DFT results

r²SCAN run on Al2PSb (P-4m2), -2% biaxial strain in the (110) plane finished: energy relative to the unstrained cell = 7.079 meV/atom, mean in-plane stress, positive in tension = -2.347 GPa